Q: What does ωB97M-V//ωB97X-D3(BJ) give for gaseous Rh(CO)2 (name: dicarbonylrhodium) (remark: not checked against measurements; a ground state's spin is unsure)?
A: The adiabatic ionization energy is 7.66 eV.

Task: estimate the CCSD(T)//ωB97X-D3(BJ) result for gaseous Zn(NHMe) (name: (methylamido)zinc) (remark: not checked against measurements; a ground state's spin is unsure; spin-contaminated; the ion is at best metastable).
Answer: adiabatic ionization energy 7.72 eV

Task: estimate the ωB97M-V//ωB97X-D3(BJ) result for gaseous Co(NO)(N2) (name: (dinitrogen)(nitrosyl)cobalt) (remark: not checked against measurements; spin-contaminated).
Answer: adiabatic ionization energy 6.88 eV

Q: What does ωB97M-V//ωB97X-D3(BJ) give for gaseous c-C4HF7 (name: heptafluorocyclobutane) (remark: not checked against measurements)?
A: The adiabatic ionization energy (the cation is rearranged) is 11.02 eV, the adiabatic electron affinity (the anion is much stretched) is 0.35 eV and the anion vertical detachment energy (the anion is much stretched) is 3.11 eV.

Q: What does r2SCAN-D4//ωB97X-D3(BJ) give for gaseous AlMeF2 (name: difluoro(methyl)aluminium)?
A: The adiabatic ionization energy is 10.50 eV.

Task: estimate the PBE0-D3(BJ)//ωB97X-D3(BJ) result for gaseous WF2Cl (name: chlorodifluorotungsten) (remark: not checked against measurements; a ground state's spin is unsure).
Answer: adiabatic ionization energy 8.39 eV

Q: What does CCSD(T)//ωB97X-D3(BJ) give for gaseous OsI (name: osmium monoiodide) (remark: not checked against measurements; includes a large, rough spin-orbit shift)?
A: The adiabatic ionization energy is 8.10 eV and the adiabatic electron affinity is 2.03 eV.

Task: estimate the ωB97M-V//ωB97X-D3(BJ) result for gaseous C7H8N (SMILES Cc1ccc([NH])cc1) (remark: not checked against measurements).
Answer: adiabatic ionization energy 7.55 eV

Q: What does CCSD(T)//ωB97X-D3(BJ) give for gaseous Ta(OMe) (name: methoxotantalum) (remark: not checked against measurements; spin-contaminated; a ground state's spin is unsure)?
A: The adiabatic ionization energy is 6.64 eV.

Task: estimate the B2GP-PLYP-D3(BJ)//ωB97X-D3(BJ) result for gaseous C2H (name: ethynyl radical).
Answer: adiabatic ionization energy 11.49 eV and adiabatic electron affinity 3.04 eV

Q: What does ωB97M-V//ωB97X-D3(BJ) give for gaseous AlCl2(py) (name: dichloro(pyridine)aluminium) (remark: not checked against measurements)?
A: The adiabatic ionization energy is 5.35 eV.

Q: What does ωB97M-V//ωB97X-D3(BJ) give for gaseous MoCl4(NMe3) (name: tetrachloro(trimethylamine)molybdenum) (remark: not checked against measurements)?
A: The adiabatic ionization energy is 8.34 eV.

Task: estimate the ωB97M-V//ωB97X-D3(BJ) result for gaseous CFBrCF (remark: not checked against measurements; a ground state's spin is unsure).
Answer: adiabatic ionization energy (the cation is rearranged) 9.41 eV

Q: What does ωB97M-V//ωB97X-D3(BJ) give for gaseous AlMe(nPr) (name: methyl(propyl)aluminium)?
A: The adiabatic ionization energy is 5.72 eV.

Task: estimate the ωB97M-V//ωB97X-D3(BJ) result for gaseous GaPh (name: phenylgallium) (remark: not checked against measurements).
Answer: adiabatic ionization energy 7.66 eV

Task: estimate the r2SCAN-D4//ωB97X-D3(BJ) result for gaseous B2Cl4 (name: diboron tetrachloride).
Answer: adiabatic ionization energy 9.55 eV